{"compound": "Ir3Te8", "space_group": "R-3", "system": "(10-11) surface", "method": "learned potential, on a structure that it relaxed and DFT didn't", "adsorption energy of H by a learned potential, which relaxed the structure [eV]": -0.79, "adsorption energy of S by a learned potential, which relaxed the structure [eV]": -0.27, "adsorption energy of H less that of S by a learned potential, which relaxed the structure [eV]": -0.52}
{"compound": "orthorhombic Ru2P(210) surface", "space_group": "Pnma", "method": "learned potential, on a structure that it relaxed and DFT didn't", "adsorption energy of H by a learned potential, which relaxed the structure [eV]": -0.68, "adsorption energy of CH3 by a learned potential, which relaxed the structure [eV]": 0.16, "adsorption energy of H less that of CH3 by a learned potential, which relaxed the structure [eV]": -0.84}
{"compound": "cubic PaAu2Al(110) surface", "space_group": "Fm-3m", "method": "PET-MAD, on a structure that it relaxed and DFT didn't", "adsorption energy of H by a learned potential, which relaxed the structure [eV]": -0.49}
{"compound": "trigonal Ni2In3(0001) surface", "space_group": "P-3m1", "method": "PET-MAD, on a structure that it relaxed and DFT didn't", "adsorption energy of H by a learned potential, which relaxed the structure [eV]": -0.36, "adsorption energy of CO by a learned potential, which relaxed the structure [eV]": -1.39, "adsorption energy of H less that of CO by a learned potential, which relaxed the structure [eV]": 1.03}
{"compound": "monoclinic Pt3B(001) surface", "space_group": "Cm", "method": "PET-MAD, on a structure that it relaxed and DFT didn't", "adsorption energy of H by a learned potential, which relaxed the structure [eV]": -0.49, "adsorption energy of S by a learned potential, which relaxed the structure [eV]": -1.31, "adsorption energy of H less that of S by a learned potential, which relaxed the structure [eV]": 0.82}
{"compound": "orthorhombic NiGe(011) surface", "method": "learned potential, on a structure that it relaxed and DFT didn't", "adsorption energy of H by a learned potential, which relaxed the structure [eV]": -0.22, "adsorption energy of CO by a learned potential, which relaxed the structure [eV]": -0.78, "adsorption energy of H less that of CO by a learned potential, which relaxed the structure [eV]": 0.56}
{"compound": "half-Heusler NdNiBi(100) surface", "method": "learned potential, on a structure that it relaxed and DFT didn't", "adsorption energy of H by a learned potential, which relaxed the structure [eV]": -0.12, "adsorption energy of CH3 by a learned potential, which relaxed the structure [eV]": 0.40, "adsorption energy of H less that of CH3 by a learned potential, which relaxed the structure [eV]": -0.52}
{"compound": "tetragonal V3Zn2Ga2Al5(001) surface", "space_group": "P4/mmm", "method": "learned potential, on a structure that it relaxed and DFT didn't", "adsorption energy of H by a learned potential, which relaxed the structure [eV]": -0.14, "adsorption energy of O by a learned potential, which relaxed the structure [eV]": -0.59, "adsorption energy of CO by a learned potential, which relaxed the structure [eV]": -1.50}
{"compound": "NiAs-type NiBi", "space_group": "P63/mmc", "system": "(21-30) surface", "method": "PET-MAD, on a structure that it relaxed and DFT didn't", "adsorption energy of H by a learned potential, which relaxed the structure [eV]": -0.55, "adsorption energy of CH3 by a learned potential, which relaxed the structure [eV]": 0.34, "adsorption energy of H less that of CH3 by a learned potential, which relaxed the structure [eV]": -0.90}
{"compound": "Mg3Hf2Pd3", "space_group": "P4mm", "system": "(001) surface", "method": "PET-MAD, on a structure that it relaxed and DFT didn't", "adsorption energy of H by a learned potential, which relaxed the structure [eV]": -0.12, "adsorption energy of CO by a learned potential, which relaxed the structure [eV]": -0.95, "adsorption energy of H less that of CO by a learned potential, which relaxed the structure [eV]": 0.84}
{"compound": "Gd4RuP3", "space_group": "Pm-3m", "system": "(100) surface", "method": "learned potential, on a structure that it relaxed and DFT didn't", "adsorption energy of H by a learned potential, which relaxed the structure [eV]": -1.21, "adsorption energy of CH3 by a learned potential, which relaxed the structure [eV]": -0.10, "adsorption energy of H less that of CH3 by a learned potential, which relaxed the structure [eV]": -1.11}
{"compound": "hexagonal Cu6ZnSn(10-10) surface", "space_group": "P-6m2", "method": "learned potential, on a structure that it relaxed and DFT didn't", "adsorption energy of H by a learned potential, which relaxed the structure [eV]": -0.20, "adsorption energy of CH3 by a learned potential, which relaxed the structure [eV]": 0.82, "adsorption energy of H less that of CH3 by a learned potential, which relaxed the structure [eV]": -1.01}